Calculated properties

calcite-type FeBO$_3$ / PBEsol / unit cell dimension a: 4.615 Å / cell length c: 14.36 Å [expt.: a = 4.628, c = 14.488 Å (calcite type, 298 K, X-ray powder diffraction)]
tetragonal YRuIrB$_2$ (space group I$\bar{4}$m2, #119), Ni$_{\mathrm{Ru}}$, 1 in 5 / r2SCAN / unit cell dimension a: 3.858 Å / cell length c: 9.440 Å / average of the 4 shortest interatomic distances from the doping site: 2.150 Å / per-atom volume change ΔV/V$_0$: -2.417 %